First-principles data

glassy InGaZnO4, In atom (bonded to 6 O; 3.78 Å from the defect) at interstitial H (charge -1; as a hydroxyl; nearest metals Ga at 2.4 Å, Ga at 2.5 Å, Zn at 2.8 Å, Ga at 2.9 Å and Ga at 3.1 Å)
functional: r²SCAN
remark: such values missed their lab check, which had only other elements; a learned potential made the glass; metals trap two of the electrons, and in HSE06 such forms are almost never as stable as charge +1
QCC C_Q for In-115: 250 MHz
electric-field-gradient (EFG) asymmetry η: 0.82